DFT (LDA) run on Ti4InSnC2 (space group P-6m2) finished: density of states within about 0.2 eV of the Fermi level = 0.382 states/eV per atom